- hexagonal TaN (P6$_3$/mmc): HSE06 E$_f$ -1.2 eV atom⁻¹ [measured: TaN (phase not stated): formation enthalpy = -58.2 kcal/mol (298 K)]
- orthorhombic ordered Ta$_{0.5}$Nb$_{0.5}$Pd$_3$ (Pmm2), 1:1 superlattice: PBEsol E$_f$ -0.5 eV atom⁻¹
- tetragonal TaSbRh$_6$ (P4/mmm), 2:2 superlattice: HSE06 E$_f$ -0.6 eV atom⁻¹
- monoclinic ordered K$_{0.5}$Rb$_{0.5}$EuO$_2$ (P2/m), 1:1 superlattice: PBEsol E$_f$ -2.4 eV atom⁻¹
- orthorhombic Sc$_3$BiSeS (Pmmm), 1:1 superlattice: SevenNet-l3i5 (machine-learned potential) E$_f$ -1.3 eV atom⁻¹
- FePt4Pd3 (I4/mmm): r2SCAN (remark: doubtful: it includes the strain energy of another functional's geometry) E$_f$ -0.2 eV atom⁻¹
- rhombohedral CsScO$_2$ (R$\bar{3}$m): HSE06 E$_f$ -2.6 eV atom⁻¹
- trigonal ordered Hg$_{0.75}$Zn$_{0.25}$Se$_{0.25}$S$_{0.25}$Te$_{0.5}$ (P3m1), 1:1 superlattice: r2SCAN E$_f$ -0.3 eV atom⁻¹
- monoclinic Th$_2$SnPbS$_6$ (Pm), 1:1 superlattice: HSE06 E$_f$ -1.5 eV atom⁻¹
- rhombohedral Sc$_4$SbAsS$_2$ (R$\bar{3}$m), 2:2 superlattice: PBEsol E$_f$ -1.6 eV atom⁻¹
- orthorhombic Au$_4$TiCu (Amm2), 1:1 superlattice: SevenNet-l3i5 (machine-learned potential) E$_f$ -0.2 eV atom⁻¹
- orthorhombic Pd$_3$Se (Cmcm): PBEsol E$_f$ -0.2 eV atom⁻¹